Task: estimate the r2SCAN result for missing O atom with Cl added, near the boundary of amorphous HfO₂ on amorphous SiO₂ (in the amorphous HfO₂, 5.5 Å away from interface 1) (remark: one site in one model; one charge is only metastable; the glass itself may hold the carrier; the same calculation in HSE06 missed its lab check).
Answer: transition level above valence band of amorphous HfO2 (+2/+1) -0.06 eV